Al5CoPt4 [P4/mmm], shear strain of +4.5% between the [001] and [100] directions
functional: BLYP
density of states within about 0.2 eV of the Fermi energy: 0.367 states/eV per atom
DOS spin polarization near EF: 1.70 %
largest single-site spin moment (m_max): 0.686 μ_B

Pd3TeSSe4 [P3m1], +0.5% (0001) biaxial strain
functional: DFT-LDA
density of states within about 0.2 eV of the Fermi energy: 0.444 states/eV per atom

AlScCu2Se4 [Aem2]
functional: PET-OMAD-S (machine-learned potential)
remark: without LO-TO splitting
highest Γ-point phonon frequency: 377 1/cm

CH3BCl5NSi [P21/m]
functional: DFT-LDA
calculated Eg^dir: 4.816 eV